crystal & space group & case & theory & remark & activation energy of diffusion with equilibrium vacancies (Ru-rich) [eV] & activation energy of diffusion with equilibrium vacancies (Si-rich) [eV] \\
\hline
ruthenium monosilicide (RuSi) & Pm-3m & Be diffusing by the vacancy mechanism, Si-substitutional, in a pair with V_Si, rich limits at Δμ_i = 0 or zero vacancy formation energy, whichever is reached first, without other compounds & optB86b-vdW on r²SCAN geometries & the same calculation in r2SCAN missed its lab check; may not be converged with the cell's size; diffusion in real samples may be far faster & 2.11 & 2.71 \\